Computed values

LiAu2Si [Fm-3m] by AM05 => volume 15 Å³ per atom
Cs2HgF5 [P4/mmm] by DFT-PBEsol => volume 23 Å³ per atom
Ba2SrV2O8 [R-3m, No. 166] by OFR2 => hole mass (harmonic mean over directions) 2.478 m_e
Y2Mn4SnSi3 [Amm2, No. 38] by optB88-vdW => volume 17 Å³ per atom
Co3PtNi2 [P3m1, No. 156] by DFT (r2SCAN) => lowest optical phonon at the zone centre (negative if imaginary) 60.32 cm⁻¹
MgNiP [P-6m2, No. 187] by DFT (LDA) => formation energy -0.6 eV per atom
MgNi3S4 [P-43m, No. 215], +1.5% [001]/[110] shear strain by DFT (LDA) => calculated band gap 0.0 eV
Si-III, (110) in-plane biaxial strain of +1.5% by spline MEAM (force field) => lowest optical phonon at the zone centre (negative if imaginary) 127.8 cm⁻¹
LuSc3N4 [P-6m2, No. 187] by DFT (r2SCAN) => volume 14 Å³ per atom
Sr3Ca3SiS8 [R-3m, No. 166] by DFT (r2SCAN) => lowest optical phonon at the zone centre (negative if imaginary) 74.25 cm⁻¹, mean electronic relative permittivity 4.456, long-wavelength refractive index (mean over directions) 2.111
Nb3W2Mo [P2/m, No. 10] by LDA (VWN) => density of states within about 0.2 eV of the Fermi level 0.613 states/eV per atom
ordered Sn0.6Si0.4 [Imm2, No. 44], uniaxial [010] strain of +1% by GFN1-xTB (tight binding) => volume 29 Å³ per atom
LiS8 [P-1, No. 2], P = 1.5 GPa by rVV10 => longest distance from S to its first shell of neighbours 1.931 Å, change in volume -5.379 %
SrCaMnSeO6 [I-4] by DFT (r2SCAN) (remark: not the ground state) => highest zone-centre vibration of the computed cell 595.4 cm⁻¹, largest spin moment on one atom 2.742 μB
Mo2C [P-3m1, No. 164] by hybrid DFT (HSE06) => volume 12 Å³ per atom
ZnIn2SnO6 [R3], -2.4% uniaxial strain along [0001] by r2SCAN0 => calculated smallest direct gap 4.163 eV
Ag3VSSe3 [R3m, No. 160] by DFT-PBEsol => lowest optical phonon at the zone centre (negative if imaginary) 38.98 cm⁻¹
ZrTiW2N2 [Amm2, No. 38] by MACE-MPA-0 (machine-learned potential) (remark: without LO-TO splitting) => highest zone-center phonon 454 cm⁻¹
GaAl4As2Sb3 [I-4m2, No. 119] by vdW-DF-cx => hole mass (harmonic mean over directions) 0.169 m_e
In2Te5 [I4/m, No. 87] by DFT (r2SCAN) => hole mass (harmonic mean over directions) 0.527 m_e
Sr2Bi2O7 [Imma, No. 74], (010) in-plane biaxial strain of -0.5% by DFT-PBEsol => volume 15 Å³ per atom
AuAgIn3Sn [Pmm2, No. 25] by DFT (r2SCAN) => volume 24 Å³ per atom
body-centered cubic SF6, P = 8 GPa by rVV10 => lowest optical phonon at the zone centre (negative if imaginary) -110.7 cm⁻¹
BaCa2LaNi [P4/mmm] by DFT (r2SCAN) => volume 37 Å³ per atom